DFT results

At the r2SCAN+rVV10 level, trigonal RuSbBr6 in P-31m, trigonal (lattice fixed to that of RuIrBr6) shows a density of states within about 0.2 eV of the Fermi energy of 0.655 states/eV per atom, a near-EF spin polarization of -66.46 % and a largest local magnetic moment (spin contribution) of 0.540 Bohr magnetons.
At the PBE level, tetragonal Sr2HfTiO6 in I4/m, tetragonal (uniaxial strain ε = +2% along [110]) shows an elastic strain energy of 3.664 meV atom⁻¹ and a σ (uniaxial, tension positive) of 4.602 GPa.